DFT results

Compound & Symmetry & Case & Theory & Calculated band gap [eV] \\
\hline
SnSiO4 & C2 & +2% uniaxial strain along [001] & MS2 & 3.33 \\
PbSrTa$_{2}$O$_{6}$ & No. 123 & - & PBE & 0.00 \\